Task: estimate the r²SCAN result for a Br-for-O substitution in tetragonal copper(II) oxide [#131] (1 of 16 replaced).
Answer: substitution energy E_sub 2.78 eV

Task: estimate the HSE result for a K-for-Ba substitution (next to 3 Ba, 12 Mg and 1 Sr) in trigonal Ba3Mg8Sr [#156] (1 of 9 replaced).
Answer: substitution energy E_sub 0.75 eV